We ran r2SCAN+rVV10 on a (100) slab of tungsten digermanide (WGe$_{2}$) (space group #139) (6.7 Å thick) and found that its WF is 4.95 eV.
We ran DFT-PBE on the (100) TiPdSi$_{2}$ surface (space group #31) (5.9 Å thick) and found that its WF is 4.61 eV.